alpha-Al2O3 (space group #167), calcium-on-aluminum substitution (CaAl), q = +1, S = 1, approximate C1 symmetry by PBEsol on HSE06 geometries -> net spin on all the Al atoms -0.01 electrons, net spin on all the Ca atoms 0.03 electrons, net spin on all the O atoms 1.98 electrons